Simulation summary

* monoclinic NbMo2S3Se3 (Cm): HSE06+D3(BJ) formation energy -0.98 eV/atom